Computed values

| Compound | Space group | System | Theory | Remark | Result |
|---|---|---|---|---|---|
| BaCa5O6 | C2/m | on the lattice of BaSr5O6 | HSE06 hybrid DFT | - | mean distance to the closest neighbouring atom 2.458 Å; mean bond length between the Ca site and its 6 nearest neighbours 2.590 Å |
| monoclinic CoMn<sub>2</sub>S<sub>2</sub>O<sub>4</sub> | Cm, monoclinic | [010] axis strained by +1.6%, remaining dimensions unchanged | r²SCAN+rVV10 | - | mean distance to the closest neighbouring atom 1.978 Å; minimum first-shell distance around Co 1.888 Å; d<sub>max</sub> from Co to its first coordination shell 1.907 Å |
| monoclinic Cu<sub>2</sub>Cr<sub>2</sub>SbS<sub>6</sub> | C2/m, monoclinic | 120° spin spiral | DFT (PBEsol) | - | mean distance to the closest neighbouring atom 2.232 Å |
| TaSSe | - | atomically thin sheet | r2SCAN meta-GGA | - | mean distance to the closest neighbouring atom 2.515 Å; out-of-plane distance between the outermost atoms 3.203 Å; unit cell dimension a 3.405 Å; mean bond length between the Ta site and its 6 nearest neighbours 2.537 Å |
| monoclinic In<sub>2</sub>Zn<sub>2</sub>As<sub>2</sub>SeS | Pm, monoclinic | under +2.25% shear between [100] and [010] | r2SCAN meta-GGA | - | mean distance to the closest neighbouring atom 2.479 Å; minimum first-shell distance around Zn 2.420 Å; d<sub>max</sub> from Zn to its first coordination shell 2.584 Å |
| LaCu3Al2 | P6/mmm | on the lattice of LaAg3Al2 | r2SCAN meta-GGA | - | mean distance to the closest neighbouring atom 2.799 Å; mean bond length between the Cu site and its 8 nearest neighbours 2.783 Å |
| Ti2W2Co2NiPt | Cmmm | +1% biaxial strain in the (001) plane, other dimensions held | r2SCAN meta-GGA | - | mean distance to the closest neighbouring atom 2.602 Å; minimum first-shell distance around Pt 2.659 Å; d<sub>max</sub> from Pt to its first coordination shell 2.816 Å |
| NTe | Cmcm | started as P21/c | r²SCAN+rVV10 | doubtful: two programs disagree under rev-vdW-DF2 | mean distance to the closest neighbouring atom 1.983 Å; lattice parameter c 4.216 Å; shortest distance between tellurium and a neighbouring atom 1.983 Å |
| monoclinic PtPdFe<sub>2</sub>Te<sub>8</sub> | C2/m, monoclinic | biaxially strained by +2% in the (001) plane, cell otherwise fixed | DFT (PBEsol) | doubtful | mean distance to the closest neighbouring atom 2.590 Å; minimum first-shell distance around Te 2.551 Å |
| Co2Ga3 | P-4c2 | on the lattice of Co2Sn3 | DFT (PBEsol) | - | mean distance to the closest neighbouring atom 2.500 Å; mean radius of the first coordination shell around the gallium site 2.527 Å |
| cubic Cr<sub>5</sub>Ti<sub>3</sub> | Im-3m, cubic | at the lattice parameters of V<sub>3</sub>Cr<sub>5</sub> | DFT (PBEsol) | - | mean distance to the closest neighbouring atom 2.477 Å; mean bond length between the Ti site and its 8 nearest neighbours 2.477 Å |
| hexagonal Ni<sub>3</sub>Hf<sub>4</sub> | P6/mmm, hexagonal | at the lattice parameters of Ta<sub>4</sub>Ni<sub>3</sub> | r2SCAN meta-GGA | - | mean distance to the closest neighbouring atom 2.545 Å; mean radius of the first coordination shell around the hafnium site 2.890 Å |
| Ni2Cu5 | C2/c | on the lattice of Pd2Cu5 | r2SCAN meta-GGA | - | mean distance to the closest neighbouring atom 2.567 Å; mean bond length between the Ni site and its 12 nearest neighbours 2.603 Å |
| beta-Cu<sub>2</sub>BaS<sub>2</sub> | - | under +1.8% shear between [001] and [100] | DFT (PBEsol) | - | mean distance to the closest neighbouring atom 2.524 Å; minimum first-shell distance around Cu 2.357 Å; d<sub>max</sub> from Cu to its first coordination shell 2.371 Å |
| orthorhombic Ni<sub>3</sub>CoSi<sub>8</sub> | Cmmm, orthorhombic | biaxially strained by +2.25% in the (010) plane, cell otherwise fixed | r2SCAN meta-GGA | - | mean distance to the closest neighbouring atom 2.332 Å; minimum first-shell distance around Co 2.318 Å; d<sub>max</sub> from Co to its first coordination shell 2.333 Å |
| monoclinic KHSe | P2<sub>1</sub>/m, monoclinic | - | DFT (PBEsol) | doubtful | mean distance to the closest neighbouring atom 1.961 Å; unit cell dimension a 4.177 Å; b-axis length 5.328 Å; conventional unit cell angle β 99.03 deg |
| hcp Ni | P63/mmc | -3% biaxial strain in the (10-10) plane, other dimensions held | DFT (PBEsol) | - | mean distance to the closest neighbouring atom 2.370 Å; minimum first-shell distance around Ni 2.370 Å; d<sub>max</sub> from Ni to its first coordination shell 2.425 Å |
| Sr2CuPd3P4 | P-4m2 | +3% biaxial strain in the (001) plane, other dimensions held | r2SCAN meta-GGA | - | mean distance to the closest neighbouring atom 2.655 Å; minimum first-shell distance around P 2.458 Å; d<sub>max</sub> from P to its first coordination shell 2.548 Å |
| rhombohedral LuRbO<sub>2</sub> | R-3m, rhombohedral | at the lattice parameters of RbScO<sub>2</sub> | DFT (PBEsol) | - | mean distance to the closest neighbouring atom 2.338 Å; mean bond length between the Lu site and its 6 nearest neighbours 2.201 Å |
| rhombohedral GaNiMg<sub>2</sub>O<sub>6</sub> | R3, rhombohedral | biaxially strained by +1% in the (0001) plane, cell otherwise fixed | r2SCAN meta-GGA | - | mean distance to the closest neighbouring atom 1.919 Å; minimum first-shell distance around O 1.871 Å; d<sub>max</sub> from O to its first coordination shell 2.124 Å |
| rhombohedral Bi<sub>2</sub>NiCu<sub>2</sub>Ag<sub>3</sub> | R3m, rhombohedral | at the lattice parameters of Ag<sub>3</sub>Cu<sub>2</sub>NiSn<sub>2</sub> | r2SCAN meta-GGA | - | mean distance to the closest neighbouring atom 2.674 Å; mean radius of the first coordination shell around the bismuth site 2.912 Å |
| tetragonal InZn<sub>7</sub>N<sub>2</sub> | P4/mmm, tetragonal | at the lattice parameters of Mn<sub>7</sub>InN<sub>2</sub> | DFT (PBEsol) | - | mean distance to the closest neighbouring atom 2.021 Å; mean radius of the first coordination shell around the zinc site 2.224 Å |
| cubic FeKO<sub>3</sub> | Pm-3m, cubic | collinear up-up-down state | DFT (PBEsol) | - | mean distance to the closest neighbouring atom 2.046 Å |
| Ta3Zr2CN4 | P3m1 | on the lattice of Ta3Nb2CN4 | r2SCAN meta-GGA | - | mean distance to the closest neighbouring atom 2.203 Å; mean bond length between the Zr site and its 6 nearest neighbours 2.293 Å |
| trigonal Ca<sub>2</sub>AsI | P3m1, trigonal | under +3.38% shear between [0001] and [1-100] | r2SCAN meta-GGA | - | mean distance to the closest neighbouring atom 2.977 Å; minimum first-shell distance around I 3.150 Å; d<sub>max</sub> from I to its first coordination shell 3.300 Å |
| orthorhombic Cr<sub>2</sub>BaO<sub>5</sub> | Pmmn, orthorhombic | [001] axis strained by +4.5%, remaining dimensions unchanged | HSE06 hybrid DFT | - | mean distance to the closest neighbouring atom 1.857 Å; minimum first-shell distance around O 1.667 Å; d<sub>max</sub> from O to its first coordination shell 2.005 Å |
| LaAlS3 | R-3c | +3% uniaxial strain along [1-100], other dimensions held | HSE06 hybrid DFT | - | mean distance to the closest neighbouring atom 2.490 Å; minimum first-shell distance around S 2.382 Å; d<sub>max</sub> from S to its first coordination shell 2.457 Å |
| RbBrF6 | R-3m | on the lattice of CsBrF6 | DFT (PBEsol) | - | mean distance to the closest neighbouring atom 2.058 Å |
| Cs2PtF5 | P4/mmm | on the lattice of Fr2PtF5 | r2SCAN meta-GGA | - | mean distance to the closest neighbouring atom 2.326 Å; mean bond length between the Cs site and its 10 nearest neighbours 3.217 Å |
| tetragonal CuY<sub>2</sub>O<sub>4</sub> | I4/mmm, tetragonal | at the lattice parameters of Ce<sub>2</sub>CuO<sub>4</sub> | DFT (PBEsol) | - | mean distance to the closest neighbouring atom 2.134 Å; mean bond length between the Y site and its 8 nearest neighbours 2.465 Å |
| tetragonal FeIn<sub>2</sub>S<sub>4</sub> (iron thioindate) | I-4, tetragonal | biaxially strained by -1.5% in the (110) plane, cell otherwise fixed | r2SCAN meta-GGA | - | mean distance to the closest neighbouring atom 2.366 Å; minimum first-shell distance around Fe 2.322 Å; d<sub>max</sub> from Fe to its first coordination shell 2.327 Å |
| monoclinic InHg<sub>2</sub>CuS<sub>4</sub> | Cm, monoclinic | biaxially strained by -3.6% in the (100) plane, cell otherwise fixed | r2SCAN meta-GGA | - | mean distance to the closest neighbouring atom 2.353 Å; minimum first-shell distance around S 2.240 Å; d<sub>max</sub> from S to its first coordination shell 2.588 Å |